First-principles data

[ωB97X-D3(BJ)] abstraction MoCl₄(g) + GeH₃(g) → MoCl₃(g) + GeH₃Cl(g): partial atomic charge (Hirshfeld) on Mo in product 1 = 0.56 e, distance between the newly bonded Ge and Cl atoms in the second product = 2.15 Å, Mayer bond order between the newly bonded Ge and Cl atoms in the second product = 1.01, Hirshfeld charge at the Ge center of the second product = 0.33 e